First-principles data

a bilayer of WSSe (Se-W-S from the bottom) on WSSe (S-W-Se from the bottom) in AbA BcB stacking (at +4% biaxial strain, sites lettered from the bottom, anions in capitals) was studied in r2SCAN+rVV10 (remark: not checked against measurements), where its Δne transferred from the lower to the upper layer equals 1.49 ×10¹² cm⁻².